ωB97M-V//ωB97X-D3(BJ) run on gaseous CoF(iPr-amd)⁺, quintet, cation of: (N,N'-diisopropylacetamidinato)fluorocobalt (remark: the triplet is spin-contaminated, so the true gap may differ much; a ground state's spin is unsure) finished: E_el(S = 1) − E_el(S = 2) = 0.08 eV